BaSi2 (I41/amd); PBE; DOS within ~0.2 eV of E$_F$: 0.328 states/eV per atom
Sn4Ge2Se3Te3 (P2/m), at 2 GPa; LDA; volume per atom: 25.6 Å^3/atom
Rb2LiCrF6 (Fm-3m); PBE+U; heat of formation: -3.13 eV atom⁻¹
Al$_3$NP$_2$ (P3m1); MACE-MPA-0 (machine-learned potential); lowest zone-centre optic mode frequency (negative when imaginary): 95.71 cm-1